Simulation summary

| Crystal | System | Theory | Remark | Result |
|---|---|---|---|---|
| uncovered Mo(110) substrate | one impact of a neutral 35 eV Ar atom, incident along the normal, on a line that passes 0.87 Å from Mo at the top and 0.84 Å from Mo 2.1 Å below the top, slab at 0 K, depths below the host's highest atom, negative above it | r²SCAN molecular dynamics | one trajectory, not a mean | kinetic energy of the slab (at 137.7 fs) 5.03 eV; kinetic energy of the slab (at 179.3 fs) 6.74 eV |
| bare W(100) | one impact of a neutral 8 eV He atom, incident along the normal, on a line that passes 0.93 Å from W at the top and 1.44 Å from W 1.5 Å below the top, slab at 0 K, depths below the host's highest atom, negative above it | r²SCAN molecular dynamics | one trajectory, not a mean | kinetic energy of the slab (at 0.7 fs) 0.00 eV; kinetic energy of the slab (at 4 fs) 0.00 eV; kinetic energy of the slab (at 7.3 fs) 0.00 eV; kinetic energy of the slab (at 10.7 fs) 0.00 eV; kinetic energy of the slab (at 14.7 fs) 0.07 eV; kinetic energy of the slab (at 15.4 fs) 0.11 eV |
| uncovered Pt(111) substrate | one impact of a neutral 4 eV Xe atom, incident at 45° from the normal, on a line that passes 1.40 Å from Pt at the top and 1.12 Å from Pt at the top, slab at 0 K, depths below the host's highest atom, negative above it | r²SCAN molecular dynamics | one trajectory, not a mean | kinetic energy of the slab (at 160.8 fs) 0.39 eV; kinetic energy of the slab (at 172.8 fs) 0.56 eV; kinetic energy of the slab (at 244.8 fs) 0.46 eV; kinetic energy of the slab (at 316.8 fs) 0.50 eV; kinetic energy of the slab (at 352.8 fs) 0.75 eV; kinetic energy of the slab (at 424.8 fs) 0.80 eV |
| clean Si(100)-p(2×2) with buckled dimers | one impact of a neutral 25 eV H atom, incident along the normal, aimed at a point 0.1 Å from the highest Si atom, on a line that passes 0.10 Å from Si at the top and 1.82 Å from Si 1.4 Å below the top, slab at 0 K, depths below the host's highest atom, negative above it | r²SCAN molecular dynamics | the pseudopotentials make the closest collision's repulsion too low; one trajectory, not a mean | kinetic energy of the slab (at 5.4 fs) 3.65 eV; kinetic energy of the slab (at 6.4 fs) 3.57 eV; kinetic energy of the slab (at 7.3 fs) 3.49 eV; kinetic energy of the slab (at 49.8 fs) 2.08 eV; kinetic energy of the slab (at 91.8 fs) 1.47 eV |
| MoS$_2$ in the monolayer limit | one impact of a neutral 25 eV Ar atom, incident along the normal, on a line that passes 1.44 Å from S at the top and 1.89 Å from S at the top, slab at 0 K, depths below the host's highest atom, negative above it | r²SCAN molecular dynamics | one trajectory, not a mean | kinetic energy of the slab (at 77.1 fs) 5.60 eV; kinetic energy of the slab (at 155 fs) 7.98 eV; kinetic energy of the slab (at 187.5 fs) 6.78 eV; kinetic energy of the slab (at 199.2 fs) 8.09 eV; kinetic energy of the slab (at 221.5 fs) 7.39 eV; kinetic energy of the slab (at 261.7 fs) 7.27 eV |
| monoclinic-phase HfO$_2$($\bar{1}$11) without adsorbates | one impact of a neutral 25 eV Ne atom, incident along the normal, aimed at a point 0.1 Å from the highest Hf atom, on a line that passes 1.69 Å from O at the top and 0.10 Å from Hf 0.9 Å below the top, slab at 0 K, depths below the host's highest atom, negative above it | r²SCAN molecular dynamics | one trajectory, not a mean | kinetic energy of the slab (at 0.8 fs) 0.00 eV; kinetic energy of the slab (at 5 fs) 0.00 eV; kinetic energy of the slab (at 9.2 fs) 0.00 eV; kinetic energy of the slab (at 13.5 fs) 0.02 eV; kinetic energy of the slab (at 19.2 fs) 1.60 eV; kinetic energy of the slab (at 20 fs) 2.70 eV |
| C(0001) (graphite) | one impact of a neutral 5 eV Ar atom, incident at 60° from the normal, on a line that passes 1.79 Å from C at the top and 1.37 Å from C at the top, slab at 0 K, depths below the host's highest atom, negative above it | r²SCAN molecular dynamics | the total energy wasn't well conserved; one trajectory, not a mean | kinetic energy of the slab (at 223.5 fs) 0.91 eV |